a shorted capacitor of tetragonal (P42/nmc) HfO2 (100) between Ir(110) electrodes (8 cation planes thick, clamped to the polar phase's lattice, pseudocubic indices, fourfold axis in the plane along the polar phase's long axis, fcc Ir strained to fit the film, abrupt single-domain model) was studied in LDA on r²SCAN+rVV10 geometries (remark: not checked against measurements), where its energy relative to the same capacitor with the film in the polar phase equals 74 meV per formula unit and its energy relative to the polar capacitor attributable to the two interfaces plus the field equals -0.07 J/m2.

Within RPBE on r²SCAN+rVV10 geometries, the Ru(0001)/ZrO2(100)/Ru(0001) heterostructure in short circuit with ZrO2 in the P42/nmc phase (8 cation planes thick, clamped to the polar phase's lattice, pseudocubic indices, fourfold axis in the plane along the polar phase's long axis, hcp Ru strained to fit the film, abrupt single-domain model) (remark: not checked against measurements; the electrode is strained by up to 5.5%; the film's middle turned polar) is found to have an energy relative to the same capacitor with the film in the polar phase of 37 meV per formula unit.

the Pt(110)/Hf0.5Zr0.5O2(100)/Pt(110) heterostructure in short circuit with Hf0.5Zr0.5O2 in the P42/nmc phase (8 cation planes thick, ordered alloy, clamped to the polar phase's lattice, pseudocubic indices, fourfold axis in the plane along the polar phase's long axis, fcc Pt strained to fit the film, abrupt single-domain model) was studied in PBEsol on r²SCAN+rVV10 geometries (remark: not checked against measurements; the electrode is strained by up to 5.7%; an electrode reconstructed; an electrode reconstructed in the reference capacitor), where its energy relative to the same capacitor with the film in the polar phase equals 28 meV per formula unit and its energy relative to the polar capacitor attributable to the two interfaces plus the field equals -0.30 J/m2.